Ag4SSe (P4mm) by HSE06 hybrid DFT → electron effective mass 0.23 m0